Compound, Case, Method, Remark, Result
the gas-phase ligand exchange MoO2I2 + SiH3N(CH3)2 → MoO2(N(CH3)2)I + SiH3I, -, r²SCAN-D4//ωB97X-D3(BJ), not checked against measurements, activation enthalpy ΔH‡ at 298 K for the singlet pathway from isolated reactants 40.4 kJ/mol
solid Hf(C16H20)(BH4)2 (C16H20 has SMILES CC(C)(c1ccc[cH-]1)C(C)(C)c1ccc[cH-]1), "molecular solid, P-1, 2 f.u. per primitive cell, assumed isostructural with the zirconium analogue", PBE0-D4//rev-vdW-DF2, the same calculation in rev-vdW-DF2 missed its lab check on differences between like compounds, magnitude of the static lattice energy (vibrations neglected) 112.3 kJ/mol; estimated sublimation enthalpy ΔH_sub at 298 K (static ΔE_sub − 2RT) 107.4 kJ/mol; D4 vdW part of the vibrationless sublimation energy 105.2 kJ/mol
clean RuAl(110) surface, "F atom (in F5Mo; bonded to Mo, and to Al of the surface; F-Mo 2.20 Å, F-surface Al 1.83 Å; one of 2 alike) of reacted MoF6 (split into F5Mo (on Al and Ru) and F (on Al and Ru)), at a coverage of 1.00/nm²", r²SCAN ΔSCF on r²SCAN+rVV10 geometries, "its lab check passed, but had no case like this; other products may be lower", "binding energy of the F 1s photoemission line (zero at the Fermi level, calibrated using one measured line) 684.48 eV"
outward diffusion of F at the Al/Sc-terminated Al3Sc(111) surface, "1.1 F atoms/nm², from its most stable site 2.15 to 4.3 Å deep to that up to 2.15 Å deep", BEEF-vdW + harmonic transition-state theory on rescaled rev-vdW-DF2 geometries and vibrations, not checked against measurements, log10 of the rate coefficient in 1/s at 200 °C 11.3; log10 of the rate coefficient in 1/s at 300 °C 11.5; log10 of the rate coefficient in 1/s at 400 °C 11.7